Simulation summary

Calculations on NbBe12 (I4/mmm) (r2SCAN structure) with LAK yield a ballistic conductance per area (across the (001) plane) of 0.604 ×10¹⁵ S/m², a ballistic conductance per area (across the (100) plane) of 0.387 ×10¹⁵ S/m², a ballistic conductance per area (across the (110) plane) of 0.408 ×10¹⁵ S/m², a ballistic conductance per area (across the (101) plane) of 0.558 ×10¹⁵ S/m² and a ballistic conductance per area (across the (111) plane) of 0.528 ×10¹⁵ S/m².
Calculations on the reaction Ru(Cp)* + O* → Ru(cyclo[CCHCHCHCH])* + OH* on Ru(10-11) with r2SCAN+rVV10//rev-vdW-DF2 (remark: this method puts whole depositions too far uphill) yield a reaction energy (each species adsorbed separately) of 0.35 eV.